When thermal ALD of Ru on Ru(0001) from RuF5, then H2 (doses: 10 Pa for 2 s then 100 Pa for 10 s, with 5 s purges) is calculated with a mean-field microkinetic model on rev-vdW-DF2 (worse than guessing on published processes) (remark: this model missed its lab check; by-products leave only because the model's crowding weakens their binding; the window has gaps), the upper bound of the ALD temperature window, 50–400 °C scan is 400 °C.